Simulation summary

Task: estimate the HSE06 result for Mg4HgZnO6 (C2/m).
Answer: energy of formation -2.03 eV/atom

Task: estimate the optB88-vdW result for orthorhombic BaCd2F6 (Immm).
Answer: energy of formation -2.97 eV/atom

Task: estimate the RPA@PBEsol result for orthorhombic VPd3Au2 (Cmmm) (remark: not the ground state; doubtful: it includes the strain energy of another functional's geometry).
Answer: energy of formation -0.21 eV/atom

Task: estimate the r2SCAN+D3(BJ) result for trigonal Hf3S3SeTe2 (P31m).
Answer: energy of formation -1.52 eV/atom

Task: estimate the mBEEF result for ZrIrRhNi (Pmmm).
Answer: energy of formation -0.67 eV/atom

Q: What does MACE-MPA-0 (machine-learned potential) give for rhombohedral In5P2AsN2 (R3m)?
A: The energy of formation is 0.03 eV/atom.

Q: What does r²SCAN give for tetragonal Ag4S3 (I41/amd) (remark: doubtful: two programs disagree under PBEsol)?
A: The energy of formation is -0.02 eV/atom.

Q: What does PET-OMat-S (machine-learned potential) give for Mg3TiPd4 (P4/mmm)?
A: The energy of formation is -0.68 eV/atom.

Q: What does r²SCAN give for tetragonal BaAg2P2 (I4/mmm)?
A: The energy of formation is -0.54 eV/atom.

Task: estimate the OFR2 result for trigonal Nb2W2VC5 (P3m1).
Answer: energy of formation -0.24 eV/atom

Task: estimate the LAK result for tetragonal HfIn2Al (I-4m2).
Answer: energy of formation -0.12 eV/atom

Q: What does r²SCAN give for orthorhombic Ru2CuAl3 (Cmmm)?
A: The energy of formation is -0.67 eV/atom.

Task: estimate the SevenNet-0 (machine-learned potential) result for TaTiVN3 (P-6).
Answer: energy of formation -1.06 eV/atom

Task: estimate the LDA result for tetragonal CaAg2Se4 (I41/a).
Answer: energy of formation -0.50 eV/atom

Task: estimate the AM05 result for Sr3Ag2Zn2P4 (P-3m1).
Answer: energy of formation -0.74 eV/atom

Task: estimate the AM05 result for RbTlIn2Se2 (P-1) (remark: doubtful: it includes the strain energy of another functional's geometry).
Answer: energy of formation -0.54 eV/atom

Task: estimate the r²SCAN result for trigonal CdTiSeO6 (P312).
Answer: energy of formation -1.67 eV/atom

Task: estimate the r²SCAN result for orthorhombic RbCa2TaO5 (Immm).
Answer: energy of formation -3.03 eV/atom

Q: What does LDA give for LaLiSTe (R-3m)?
A: The energy of formation is -1.72 eV/atom.

Q: What does rVV10 give for CaMnCl6 (C2)?
A: The energy of formation is -1.64 eV/atom.

Task: estimate the GGA-PBEsol result for monoclinic Sr6S5 (C2/m).
Answer: energy of formation -1.97 eV/atom

Q: What does PET-MAD-S 1.6 (machine-learned potential) give for HgBiSbF8 (Cm)?
A: The energy of formation is -2.27 eV/atom.

Q: What does SevenNet-0 (machine-learned potential) give for CdHgZn2Te4 (R3m)?
A: The energy of formation is -0.40 eV/atom.

Q: What does HSE06 give for orthorhombic HfSn3Zr4P2 (Fmmm)?
A: The energy of formation is 0.17 eV/atom.